At the HSE06 + spin-orbit coupling level, holes in CaMg2CrN4 (space group Pmn21, No. 31) shows a Seebeck coefficient at 600 K (doping 1e+18 per cm³) of 782 μV/K, a Seebeck coefficient at 600 K (doping 1e+19 per cm³) of 584 μV/K, a Seebeck coefficient at 600 K (doping 1e+20 per cm³) of 386 μV/K and a Seebeck coefficient at 600 K (doping 1e+21 per cm³) of 194 μV/K.
At the r²SCAN + spin-orbit coupling level, electrons in C10H10LiNO3 (space group C2, No. 5) shows a Seebeck coefficient at 600 K (doping 1e+18 per cm³) of -759 μV/K, a Seebeck coefficient at 600 K (doping 1e+19 per cm³) of -560 μV/K, a Seebeck coefficient at 600 K (doping 1e+20 per cm³) of -361 μV/K and a Seebeck coefficient at 600 K (doping 1e+21 per cm³) of -153 μV/K.
According to HSE06 + spin-orbit coupling, electrons in LuBiO4 (space group C2/c, No. 15) has a Seebeck coefficient at 600 K (doping 1e+18 per cm³) of -445 μV/K, a Seebeck coefficient at 600 K (doping 1e+19 per cm³) of -251 μV/K and a Seebeck coefficient at 600 K (doping 1e+20 per cm³) of -93 μV/K.
At the HSE06 + spin-orbit coupling level, electrons in BaYCuS3 (space group Cmcm, No. 63) shows a Seebeck coefficient at 600 K (doping 1e+18 per cm³) of -515 μV/K, a Seebeck coefficient at 600 K (doping 1e+19 per cm³) of -319 μV/K and a Seebeck coefficient at 600 K (doping 1e+20 per cm³) of -141 μV/K.
At the r²SCAN + spin-orbit coupling level, electrons in Zn2GeSiN4 (space group P21, No. 4) shows a Seebeck coefficient at 600 K (doping 1e+18 per cm³) of -417 μV/K, a Seebeck coefficient at 600 K (doping 1e+19 per cm³) of -226 μV/K and a Seebeck coefficient at 600 K (doping 1e+20 per cm³) of -78 μV/K.
According to r²SCAN + spin-orbit coupling, electrons in HfZr2Ni4Sb4 (space group I-42m) (remark: The undoped crystal's own electrons and holes change the coefficient by 10 μV/K or more up to 10¹⁸ per cm³ at 600 K and up to 10¹⁹ at 900 K, and the second set's often at heavier doping and lower temperature too. Those values hang on the gap, and on giving electrons and holes the same relaxation time. HSE06 gives these bands a gap of 0.82 eV) has a Seebeck coefficient at 600 K (doping 1e+18 per cm³) of -630 μV/K, a Seebeck coefficient at 600 K (doping 1e+19 per cm³) of -470 μV/K, a Seebeck coefficient at 600 K (doping 1e+20 per cm³) of -276 μV/K and a Seebeck coefficient at 600 K (doping 1e+21 per cm³) of -107 μV/K.
According to HSE06, electrons in DyCdGa (space group P-62m, No. 189) has a Seebeck coefficient at 600 K (doping 1e+18 per cm³) of -19 μV/K, a Seebeck coefficient at 600 K (doping 1e+19 per cm³) of -19 μV/K, a Seebeck coefficient at 600 K (doping 1e+20 per cm³) of -20 μV/K and a Seebeck coefficient at 600 K (doping 1e+21 per cm³) of -23 μV/K.
According to r²SCAN + spin-orbit coupling, holes in CuInTeS (space group R3m, No. 160) (remark: The undoped crystal's own electrons and holes change the coefficient by 10 μV/K or more up to 10²¹ per cm³ at 300 K, up to 10²¹ at 600 K and up to 10²¹ at 900 K, and the second set's often at heavier doping and lower temperature too. Those values, of which some even have their sign reversed, hang on the overlap, and on giving electrons and holes the same relaxation time. r2SCAN can close a real gap. HSE06 gives these bands no gap) has a Seebeck coefficient at 600 K (doping 1e+18 per cm³) of -30 μV/K, a Seebeck coefficient at 600 K (doping 1e+19 per cm³) of -29 μV/K, a Seebeck coefficient at 600 K (doping 1e+20 per cm³) of -26 μV/K and a Seebeck coefficient at 600 K (doping 1e+21 per cm³) of 21 μV/K.
At the r²SCAN + spin-orbit coupling level, holes in InSiS3 (space group P-31m, No. 162) shows a Seebeck coefficient at 600 K (doping 1e+18 per cm³) of 703 μV/K, a Seebeck coefficient at 600 K (doping 1e+19 per cm³) of 505 μV/K, a Seebeck coefficient at 600 K (doping 1e+20 per cm³) of 307 μV/K and a Seebeck coefficient at 600 K (doping 1e+21 per cm³) of 119 μV/K.
According to r²SCAN + spin-orbit coupling, holes in La2Ag2Ti3O10 (space group I4/mmm) has a Seebeck coefficient at 600 K (doping 1e+18 per cm³) of 871 μV/K, a Seebeck coefficient at 600 K (doping 1e+19 per cm³) of 673 μV/K, a Seebeck coefficient at 600 K (doping 1e+20 per cm³) of 474 μV/K and a Seebeck coefficient at 600 K (doping 1e+21 per cm³) of 275 μV/K.
At the r²SCAN + spin-orbit coupling level, electrons in Mg2AuGaSe4 (space group I-42m, No. 121) shows a Seebeck coefficient at 600 K (doping 1e+18 per cm³) of -343 μV/K, a Seebeck coefficient at 600 K (doping 1e+19 per cm³) of -162 μV/K and a Seebeck coefficient at 600 K (doping 1e+20 per cm³) of -51 μV/K.
At the r²SCAN + spin-orbit coupling level, electrons in TaPtTe5 (space group Cmcm, No. 63) (remark: The undoped crystal's own electrons and holes change the coefficient by 10 μV/K or more up to 10²⁰ per cm³ at 300 K, up to 10²⁰ at 600 K and up to 10²¹ at 900 K, and the second set's often at heavier doping and lower temperature too. Those values, of which some even have their sign reversed, hang on the overlap, and on giving electrons and holes the same relaxation time. r2SCAN can close a real gap) shows a Seebeck coefficient at 600 K (doping 1e+18 per cm³) of 7 μV/K, a Seebeck coefficient at 600 K (doping 1e+19 per cm³) of 7 μV/K, a Seebeck coefficient at 600 K (doping 1e+20 per cm³) of 8 μV/K and a Seebeck coefficient at 600 K (doping 1e+21 per cm³) of 11 μV/K.